Simulation summary

At the LDA level, a sheet of rhombohedral Hf1 S3 Se3 Sn2 (space group R3) (3-layer) (remark: doubtful) shows an ionisation energy of 6.02 eV. According to SevenNet-l3i5 (machine-learned potential), Zn3CuO4 (space group Pm-3m) has a bulk modulus K of 170 GPa.